First-principles data

Within HSE06+D3, CdInAlTe4 (I-4) is found to have a volume of 32 Å³/atom.
Sn2Te5 (C2/m) was studied in HSEsol, where its volume equals 31 Å³/atom.
WMn2B4 (Immm) was studied in PBEsol, where its volume equals 8 Å³/atom.
YZr3Al8 (R3m) was studied in r²SCAN, where its volume equals 18 Å³/atom.